{"formula": "Br2 Cl1 Cs2 F3", "sg": "P3m1, #156", "xc": "DFT-PBEsol", "E_mix (ref. CsBrF2 and CsBrCl2, both P63/mmc) [meV/atom]": 5.948}